Calculated properties

optB86b-vdW on r2SCAN geometries gives Pt on Al's site in RuAl (Pm-3m) (remark: not checked against measurements) a dissolution energy of Pt with elemental bulk Pt and Al as reference states of 1.78 eV.